Ni<sub>2</sub>PtF<sub>8</sub>, (001) surface slab, roughly 8 angstroms thick, using the ordered phase's crystallographic axes, outermost fluorine atoms replaced by bromine by GGA-PBEsol -> mean nearest-neighbour distance 2.090 Å, vertical distance between the top and bottom atoms 10.03 Å, minimum distance d<sub>min</sub> from a substitution site to any atom in the rest of the slab 2.358 Å
ordered W<sub>0.5</sub>Mo<sub>0.5</sub>GeSi (110) (#123), slab thickness = 4.6 Å by r²SCAN -> mean nearest-neighbour distance 2.567 Å, film thickness measured between the outermost atomic centers 2.703 Å, shortest nearest-neighbor distance 2.503 Å
Sc<sub>5</sub>SbSe<sub>4</sub> (100) (#71), slab thickness = 11.0 Å by r²SCAN -> mean nearest-neighbour distance 2.726 Å, film thickness measured between the outermost atomic centers 9.254 Å, shortest nearest-neighbor distance 2.655 Å
chromium diboride (11-20) (#166), slab thickness = 5.8 Å by GGA-PBEsol -> mean nearest-neighbour distance 1.811 Å, film thickness measured between the outermost atomic centers 4.525 Å, shortest nearest-neighbor distance 1.632 Å